DFT results

BaPbZr2O6 [I4mm], -1.6% biaxial strain in the (001) plane
functional: PET-OMAD-S (machine-learned potential)
mean atomic volume: 14 Å3/atom